Formula & Symmetry & Method & Mean nearest-neighbour (NN) distance of rubidium for a coordination number of 8 [Å] \\
\hline
RbAgCl3 & C2/c & DFT (r2SCAN) & 3.380 \\